First-principles data

When gaseous Mo(MeCp)2 (name: bis(methylcyclopentadienyl)molybdenum) is calculated with r2SCAN-D4//ωB97X-D3(BJ), the electron affinity (adiabatic) is 0.44 eV. When the surface reaction CH3CH2OH_ads → CH3CH2O_ads + H_ads on Ru(0001) with 9.8 × 10¹⁴ cm⁻² of preadsorbed CO (1.02 nm² cell) is calculated with harmonic transition-state theory on RPBE//rev-vdW-DF2 (remark: the barrier may be too high, as the path starts above the reactants' lowest state; any barrier to entering the layer is left out), the log10 of the reactive uptake coefficient at 300 °C, excluding site blocking by the layer is -15.9. We ran r2SCAN meta-GGA on fcc Rh Σ3(112)[1-10] symmetrical tilt grain boundary with Ge solute (most stable site, one solute atom per 0.71 nm²) and found that its nearest Rh neighbour distance from the Ge solute is 2.55 angstrom, its q_Bader of the Ge solute is 0.46 e and its Voronoi cell volume of the Ge solute is 13.6 Å^3. When a defect pair of substitutional aluminum on the gallium site and substitutional manganese on the gallium site in hexagonal gallium nitride (charge -1, spin 5/2, about C1 symmetry, nucleus: Al with 4 N at 1.85 to 1.91 Å, part of the defect, 3.18 Å from the atom with the most spin) is calculated with PBEsol on HSE06 geometries (remark: the isotropic part lacks core polarization), the ²⁷Al isotropic hyperfine coupling constant is 3.26 MHz and the ²⁷Al dipolar hyperfine coupling b (A∥ = a_iso + 2b) is 0.54 MHz. When the gas-phase protolysis Ti(N(CH3)2)2Cl2 + CH3OH → Ti(N(CH3)2)(CH3O)Cl2 + HN(CH3)2 is calculated with r2SCAN-D4//ωB97X-D3(BJ) (remark: the same calculation in ωB97M-V missed its lab check on transition metals' reaction enthalpies), the enthalpy change of the reaction at 298 K is -57.4 kJ mol⁻¹. We ran r2SCAN meta-GGA on a Ga atom (bonded to 4 O at 1.81 to 1.89 Å) in amorphous InGaZnO_x (In/Ga/Zn molar ratio 2/1/1) (defect-free, quenched sample 8) (remark: such values missed their lab check; a learned potential made the glass) and found that its ⁷¹Ga quadrupole coupling C_Q (eQV_zz/h) is -25.4 MHz and its quadrupole asymmetry parameter η is 0.77. When the bound Ar–vacancy pair, with the vacancy on the Zr site, in ZrSi2 (zirconium disilicide) (Cmcm) (Ar next to 10 Si) is calculated with r2SCAN meta-GGA (remark: not checked against measurements), the Eb of interstitial Ar to the vacancy (no ZPE, Eb > 0 for attraction) is 3.35 eV and the E_bind(Ar_i–vacancy) incl. ZPE (attraction positive) is 3.35 eV. When rs-ZnO with 41.7 cation% Ca (stress-free, one quasi-random Zn28Ca20O48 cell) is calculated with r2SCAN meta-GGA (remark: not checked against measurements), the cell length a is 4.518 angstrom. We ran r2SCAN meta-GGA on an isolated 0.87 nm thick (111) slab of TiSi2 (titanium disilicide) (Fddd) (with a the shortest axis and c the longest, 14 atomic layers, both faces Si-terminated and cut 0.28 Å above the next Si layer, with 4.4 Cl atoms/nm² adsorbed in an ordered layer on the top face) and found that its relaxed interlayer spacing d_1,2 (layers numbered from the top) is 0.404 angstrom, its relaxed interlayer spacing d_2,3 (layers numbered from the top) is 0.665 angstrom and its relaxed interlayer spacing d_3,4 (layers numbered from the top) is 0.412 angstrom. When interstitial Li in HfZrO4 (P21) (an ordered alloy) is calculated with DD-RSH-CAM (remark: the carriers may be the host's own; a lower state may be missing; this method missed its lab check), the trap level Et − Ev (1+/0) is 5.76 eV and the trap depth Ec − Et (1+/0) is 0.96 eV. We ran HSE06 ΔSCF on r2SCAN+rVV10 geometries on a surface Al atom (bonded to 5 O, and to O of the adsorbate; 0.2 Å below the adsorbate-free surface's top heavy atom; Al-O 1.78 to 2.03 Å, Al-adsorbate O 1.81 Å) beside reacted acetylacetone (enol) (split into C5H7O2 (on Al) and H (on O)) on clean α-Al2O3(1-102) (coverage 0.82 per nm²) (remark: its calibration, in a metal, may not carry over; other products may be lower) and found that its BE(Al 2p3/2) relative to E_vac of the surface prior to adsorption (single-line experimental calibration) is 79.40 eV. We ran r2SCAN with HSE06 band edges on an interstitial zinc atom in luzonite-type Ga0.75Al0.25As (an ordered alloy, in the growth that favours it most, with chemical potentials relative to the elements of 0 eV for Zn) (remark: a lower state may be missing; not checked against measurements) and found that its energy of formation for net charge +2 with the electron chemical potential at the VBM is 0.77 eV and its energy of formation for net charge +1 with the electron chemical potential at the VBM is 1.69 eV. When layered hexagonal GaN co-doped with 16.7 cat% Mg and 8.33 cat% Ta, held flat (stress-free, one quasi-random Ga36Mg8Ta4N48 cell) is calculated with r2SCAN+rVV10, the effective CN of Ga is 3.9, the average length of bonds to Ga is 1.977 angstrom, the effective CN of Mg is 4.5, the average length of bonds to Mg is 2.093 angstrom, the effective CN of Ta is 4.2 and the average length of bonds to Ta is 1.995 angstrom. When a Zn atom (with a share of the trapped electrons; neighbours O at 1.97, 2.00 and 2.09 Å; nearest metal Zn at 2.57 Å; 1.78 Å from the defect) at an O vacancy (charge 0; the missing O was bonded to 1 In and 3 Zn; nearest metals Zn at 1.6 Å, Zn at 1.8 Å, Zn at 1.8 Å, In at 2.6 Å and Zn at 3.1 Å) in amorphous In-Zn-O with In:Zn = 1:3 is calculated with r2SCAN meta-GGA (remark: a learned potential made the glass), the Δns in the atomic sphere relative to the same atom without the defect is 0.05. When the gas-phase oxygen transfer Ir(hfac)(CO) + N2O → IrO(hfac)(CO) + N2 (hfac: hexafluoroacetylacetonate) is calculated with PBE0-D3(BJ)//ωB97X-D3(BJ) (remark: the same calculation in ωB97M-V missed its lab check on activation energies; strong spin-orbit coupling is left out; a far lower saddle may exist), the activation enthalpy at 298 K relative to the separated reactants on the singlet surface is 2.5 kJ mol⁻¹. We ran r2SCAN meta-GGA on an P atom dissolved interstitially in amorphous W36Si14N50 (relaxed from the largest voids, mean over sites) (remark: a learned potential made the glass) and found that its QB(P), relaxed site is -0.41 e, its volume of the Bader basin of P at its resting site is 17.2 Å^3, its μ(P) at the equilibrium site is 0 Bohr magnetons and its distance from P to its nearest neighbor at rest is 2.09 angstrom. When an ordered monolayer of the sulfonic acid C6H6O3S (R-SO3H → RSO3* + ½ H2, R = phenyl) on clean iridium (111) surface (5.24 molecules per nm², 2 per cell) is calculated with rev-vdW-DF2 (remark: not checked against measurements; a thicker slab probably binds a little more strongly), the grafting energy per molecule from the vapour onto the ungrafted surface (favourable when negative) is -1.21 eV and the ΔE_rxn per unit area (vs uncoated surface + gas, negative if exothermic) is -6.3 eV/nm². When W-doped InGaZnO4 (R3m, 4% of In sites, 4.9×10²⁰ cm⁻³) (crystal with Ga and Zn in separate layers, periodic array of neutral dopants, at the undoped r2SCAN lattice, site symmetry 3m, no spin-orbit coupling) is calculated with LAK on r2SCAN geometries (remark: not checked against measurements; dopant states pin the Fermi level, so the carrier count is an estimate), the ΔE on doping (lowest sublevel of the split CB edge, majority spin) is -0.024 eV, the spectral weight of the lowest majority-spin level of the split conduction band minimum is 87 %, the ΔE on doping (2nd-lowest sublevel of the split CB edge, majority spin) is 0.284 eV and the percentage spectral weight of the second-lowest split CBM level, majority-spin channel is 12 %. When Ge substituting for one Si atom at a depth of 2.6 Å in Si/Ti-terminated Ti5Si3(0001) is calculated with rev-vdW-DF2 (remark: this method missed its lab check on pure metals), the ΔE_sub (Ge from Ge(s), Si to Si(s)) is 0.16 eV. We ran r2SCAN meta-GGA on Si-on-Ga substitutional defect near the amorphous HfO2/amorphous InGa3Zn2O8 heterointerface (0.6 Å into the amorphous InGa3Zn2O8 from interface 2, at a site bonded to 4 O) (remark: one site in one model; shallow levels aren't counted) and found that its stable charge state q for any EF in the a-InGa3Zn2O8 gap is 1 e. We ran HSE06 on r2SCAN geometries on a Ga atom (bonded to 4 O; 3.43 Å from the defect) at an O vacancy (charge +2; the missing O was bonded to 4 In; nearest metals In at 2.3 Å, In at 2.4 Å, In at 2.4 Å, Zn at 2.8 Å and In at 3.3 Å) in amorphous InGaZnO_x (In/Ga/Zn molar ratio 1/1/2) (remark: such values missed their lab check; a learned potential made the glass; includes a lasting rearrangement of the glass; the sign means little, as η is near 1) and found that its ⁷¹Ga quadrupole coupling C_Q (eQV_zz/h) is -22.6 MHz. We ran rev-vdW-DF2 on a vacancy of Mo beside O on Te's site in free-standing monolayer 2H-MoTe2 and found that its favored charge state with the Fermi energy at the gap centre is 0.00 e. We ran r2SCAN meta-GGA on a Ga atom (bonded to 4 O at 1.83 to 1.87 Å) in amorphous Ga-Zn oxide (Ga:Zn = 1:2) (defect-free, quenched sample 6) (remark: such values missed their lab check; a learned potential made the glass) and found that its ⁷¹Ga quadrupole coupling C_Q (eQV_zz/h) is 14.8 MHz and its quadrupole asymmetry parameter η is 0.05. We ran ωB97M-V/SMD//B3LYP-D4 on the first transition state in the aqueous cleavage of the Si-Si bond of SiH(NH2)2-SiH3 (a cluster model of silicon-rich nitride) by water (3 further explicit waters, in pure water, associative path; at this point: Si-O forms and 2 H transfers) and found that its Wiberg bond order between the central Si and the leaving Si is 0.97, its q_IAO(central Si) is 1.06 e, its q_IAO(leaving Si) is 0.39 e and its Wiberg index for the partially formed Si-O bond is 0.04. When rs-AlN with 4.17 cation% B and 4.17 cation% Lu (stress-free, one quasi-random Al44B2Lu2N48 cell) is calculated with r2SCAN meta-GGA (remark: the same calculation in r2SCAN+rVV10 missed its lab check), the energy difference from the wurtzite phase, E − E_wurtzite is 377.0 meV per formula unit. When an O atom (in C12H10Co2O6; bonded to C, and to Zr of the surface) of reacted dicobalt hexacarbonyl tert-butylacetylene (rearranged) on ZrO2(-111) (monoclinic, hydroxylated, bridging OH at 4.5 nm⁻²) (coverage 0.75 per nm²) is calculated with PBEsol ΔSCF on r2SCAN+rVV10 geometries (remark: its lab check passed, but had no case like this; other products may be lower), the BE(O 1s) relative to E_vac of the surface prior to adsorption (single-line experimental calibration) is 536.46 eV and the O 1s chemical shift referenced to the substrate's own O 1s line is 1.63 eV. We ran r2SCAN molecular dynamics on the recoil ejection of AlCl from the surface of initially bare Al(100), then modified (added Cl: 6.3 per nm²) (kick along the outward normal to the group fragment of 1 Al and 1 Cl as a whole with ligands that it shared with its neighbours, which has 7 Al-Al and 1 Cl-Al bonds to the surface and whose Al lies 5.03 Å below the highest atom, 1.27 nm² cell at 0 K, one trajectory after a recoil of 4.885 eV) and found that its magnetic moment within the fragment of 1 Al and 1 Cl's atomic spheres (at 14.59 fs) is 0.00 μB, its magnetic moment within the fragment of 1 Al and 1 Cl's atomic spheres (at 26.99 fs) is 0.00 μB, its magnetic moment within the fragment of 1 Al and 1 Cl's atomic spheres (at 43.02 fs) is 0.00 μB, its magnetic moment within the fragment of 1 Al and 1 Cl's atomic spheres (at 63.32 fs) is 0.00 μB, its magnetic moment within the fragment of 1 Al and 1 Cl's atomic spheres (at 86.59 fs) is 0.00 μB and its magnetic moment within the fragment of 1 Al and 1 Cl's atomic spheres (at 109.96 fs) is 0.00 μB. We ran r2SCAN+rVV10 on adsorbed BCl3 on 4H-SiC(000-1):H with every surface C site bearing one H (coverage 1.02 per nm², intact) and found that its deformation energy of the surface is 0.00 eV, its molecular deformation energy on adsorption is 0.00 eV, its E_int between the deformed adsorbate and surface is -0.32 eV, its change in nonlocal dispersion energy on adsorption is -0.25 eV, its ΔZPVE upon adsorption is 0.01 eV and its largest harmonic wavenumber of the adsorbed species is 945 cm^-1. We ran r2SCAN+rVV10 on a short-circuited Ru(0001)/Hf0.5Zr0.5O2(111)/Ru(0001) capacitor with a polar Pca2_1 film (6 cation planes thick, ordered alloy, hcp Ru strained to fit the film, abrupt single-domain model, polarization counted from cubic fluorite, with Hf in place of all the outermost cations at its top interface, polarized away from the top interface, at the interface that the polarization points away from) (remark: not checked against measurements) and found that its d_int (last cation plane of the film to first plane of the electrode) is 2.89 angstrom, its rumpling of the electrode's first atomic plane is 0.15 angstrom, its net Bader charge on the half of the electrode adjacent to the interface is 1.30 e/nm², its average Bader charge of the film's outermost O atoms is -1.24 e and its maximum vertical offset Δz of the film's O from its outermost cations (positive toward the electrode) is 0.98 angstrom. When a Zn atom (bonded to 4 O; 3.86 Å from the defect) at two interstitial H from a split H2 (charge 0; as one H on metal and a hydroxyl; the metals nearest to either H are Zn at 1.7 Å, In at 2.1 Å, Zn at 2.5 Å, Zn at 2.5 Å and In at 2.7 Å) in a-InGaZnO4 cooled at a rate of 270 × 10¹² K/s is calculated with r2SCAN meta-GGA (remark: such values missed their lab check; a learned potential made the glass), the C_Q(⁶⁷Zn) is -25.4 MHz and the quadrupole asymmetry parameter η is 0.76. We ran r2SCAN ΔSCF on r2SCAN+rVV10 geometries on an N atom (in C12H35HfN4; bonded to 2 C and Hf) of reacted Hf(NEtMe)4 (turned into C12H35HfN4 (with H3 from the slab, on O)) on O-terminated TiN(111) (1 ML of O on the sites of the next N layer, with H on one third of the O atoms) (coverage 0.62 per nm²) (remark: its lab check passed, but had no case like this; an idealized termination; other products may be lower; the hole is probably overscreened in this small cell; a charge-transfer final state, so the main line may lie higher) and found that its N 1s binding energy (referenced to the Fermi level, calibrated to one measured line) is 399.58 eV, its N 1s chemical shift referenced to the substrate's own N 1s line is 2.36 eV and its screening component of the substrate-referenced nitrogen 1s binding-energy shift is 1.66 eV. We ran LAK on r2SCAN geometries on a Zn atom (bonded to 4 O; 2.93 Å from the defect) at an O vacancy holding one H (charge +1; as H on metal; the missing O was bonded to 2 In and 2 Zn; nearest metals Zn at 2.0 Å, In at 2.1 Å, Zn at 2.1 Å, In at 2.5 Å and Zn at 2.9 Å) in amorphous In-Zn oxide (In:Zn = 1:2) (remark: such values missed their lab check; a learned potential made the glass) and found that its C_Q(⁶⁷Zn) is 21.7 MHz.